Computed values

Compound, Space group, Case, Theory, Remark, Result
C–C bond cleavage in C2* to give 2 C* on Pt(111), -, -, harmonic transition-state theory on optB88-vdW//rev-vdW-DF2, "the same calculation in rev-vdW-DF2 missed its lab check on barriers; no saddle, as the path falls straight to the products", "log₁₀ of the forward rate constant kf (s⁻¹) at 200 °C 10.6; log₁₀ of the forward rate constant kf (s⁻¹) at 300 °C 10.9; log₁₀ of the forward rate constant kf (s⁻¹) at 400 °C 11.2; log10 of the reverse rate coefficient in s⁻¹ per surface site at 300 °C, for unit coverages of the reacting species 0.9"
gaseous CoO2, -, name: cobalt dioxide, PBE0-D3(BJ)//ωB97X-D3(BJ), not checked against measurements; the double hybrid and the other functionals disagree; lacks the spin-orbit correction, vertical detachment energy (VDE) of the anion 3.23 eV
HfS2 bilayer with antiparallel layers shifting laterally from AbC AcB to AbC BaC stacking order, -, "P⊥ = 4 GPa, sites bottom → top, anions uppercase", rev-vdW-DF2, the same calculation in r2SCAN+rVV10 missed its lab check; sensitive to the choice of valence shells, shear DW width (FK model) 2.84 nm
O-enriched TiN(001)/monoclinic ZrO2(010)/TiN(001) heterostructure (O excess of 5.5 nm⁻²), -, O atom (bonded to 3 Zr at 2.08 to 2.24 Å and 1 La at 2.34 Å; bonded to the added La; 4.6 Å into the monoclinic ZrO2(010) from the electrode's outer plane) at La on Zr's site (2.8 Å into the monoclinic ZrO2(010) from the electrode's outer plane) in a stack, r2SCAN ΔSCF, atoms' shifts narrowly missed their lab check; one small model of the interface; includes a wider rearrangement of the stack; the shift's zero is unsure by a few tenths of an eV, O 1s core-level shift relative to the mean binding energy 3 to 5.5 Å from the metal in defect-free monoclinic ZrO2(010) 0.01 eV
fluorite-type CoSi2, Fm-3m, Mg on Co's site, PBEsol, not checked against measurements, "defect relaxation volume 14.6 Å³; strain derivative of the formation energy under tensile biaxial strain in the (001) plane -138 meV/%; dE_f/dε (uniaxial stress ∥ [100], tensile ε > 0) -43 meV/%"
adlayer of acac on the Al/Co-terminated CoAl(110) surface, -, "1.6 nm² cell, acac: acetylacetonate", r2SCAN+rVV10//rev-vdW-DF2, not checked against measurements; the slab's lower magnetic state isn't used, "adlayer energy of formation normalized per adsorbate, 1.3 adsorbates per nm², reference gases CH4, H2O and H2 3.83 eV; adlayer energy of formation normalized per adsorbate, 4.4 adsorbates per nm², reference gases CH4, H2O and H2 5.07 eV"
short-circuited RuO2(100)/HfO2(001)/RuO2(100) capacitor with a polar Pca2_1 film and O-terminated electrodes, -, "8 cation planes thick, rutile RuO2 strained to fit the film, abrupt single-domain model, polarization counted from cubic fluorite", PBEsol with a finer k-mesh on r2SCAN+rVV10 geometries, the same calculation in HSE06 missed its lab check; an electrode reconstructed; sensitive to spin, electron Schottky barrier height with polarization pointing away from the interface 3.55 eV; electron barrier height for polarization directed toward the interface 2.01 eV; φBp at the interface where P points from the electrode into the film 0.79 eV; hole Schottky barrier height with polarization pointing toward the interface 2.34 eV
ZnTe, -, tantalum at an interstitial site, HSE06, "a lower state may be missing; spin-orbit coupling matters here, and is left out; less sure for a partly filled d or f shell; this method missed its lab check", (+1/+2) CTL above the VBM 1.36 eV; (+1/+2) CTL below the CBM 0.97 eV; (0/+1) CTL above the VBM 1.89 eV; (0/+1) CTL below the CBM 0.44 eV